First-principles data

A C dopant on an O site neighboring a Mg dopant on a Hf site (CO–MgHf) in baddeleyite-type HfO2 (charge +1, spin 1/2, on the O site with 3 Hf at a mean 2.08 Å, about C1 symmetry, nucleus: O with 1 C at 1.41 Å, 2 Hf at 2.22 to 2.42 Å and 1 Mg at 2.34 Å, 1.41 Å from the atom with the most spin) was studied in HSE, where its isotropic part of the ¹⁷O hyperfine tensor equals -21.6 MHz, its anisotropic ¹⁷O hyperfine coupling constant b (A∥ = a + 2b) equals -21.1 MHz, its ¹⁷O NQCC equals -7.82 MHz, its EFG asymmetry (Vxx − Vyy)/Vzz equals 0.35, its net spin within the atom's Voronoi cell equals 0.117 electrons and its s contribution to the site's PAW-sphere spin magnetisation equals 0.003 electrons. A Ca dopant on an Al site neighboring a Zr dopant on an Al site (CaAl–ZrAl) in sapphire (Al2O3) (charge -1, spin 1/2, about C3 symmetry, nucleus: O with 4 Al at 1.86 to 1.98 Å, 3.42 Å from the atom with the most spin, mean of 3 alike) was studied in PBEsol on HSE06 geometries, where its isotropic part of the ¹⁷O hyperfine tensor equals -7.79 MHz, its anisotropic ¹⁷O hyperfine coupling constant b (A∥ = a + 2b) equals -0.68 MHz, its ¹⁷O NQCC equals 2.11 MHz and its net spin within the atom's Voronoi cell equals 0.014 electrons. Within r2SCAN on HSE06 geometries, an O vacancy (VO) in O4SiZr (I41/amd) (charge +1, spin 1/2, about Cs symmetry, nucleus: O with 1 Si at 1.63 Å and 2 Zr at 2.16 to 2.23 Å, 3.51 Å from the atom with the most spin, mean of 2 alike) (remark: this charge is never the stable one; in a test radical the isotropic part was over 25% off the all-electron value) is found to have an isotropic part of the ¹⁷O hyperfine tensor of -6.14 MHz and an anisotropic ¹⁷O hyperfine coupling constant b (A∥ = a + 2b) of -2.69 MHz. Within HSE, an Ir interstitial (Ir(i)) in alpha-quartz O2Si (charge 0, spin 1/2, about C1 symmetry, nucleus: O with 2 Si at 1.61 to 1.63 Å, 2.71 Å from the atom with the most spin) is found to have an isotropic part of the ¹⁷O hyperfine tensor of -45.1 MHz, an anisotropic ¹⁷O hyperfine coupling constant b (A∥ = a + 2b) of -5.43 MHz, a ¹⁷O NQCC of -5.30 MHz, an EFG asymmetry (Vxx − Vyy)/Vzz of 0.47, a net spin within the atom's Voronoi cell of 0.049 electrons and a s contribution to the site's PAW-sphere spin magnetisation of 0.005 electrons.